DFT results

Compound & Space group & System & Method & Remark & Result \\
\hline
Nb4CuSi & P4/mcc & - & HSE06 & - & electronic density of states near the Fermi level (within about 0.4 eV) 0.661 states/eV per atom \\
cubic In2Ge2O7 & - & Te_O defect (2-fold site), 1/28 substitution & optB88-vdW & doubtful: it includes the strain energy of another functional's geometry & energy of substitution 7.55 eV \\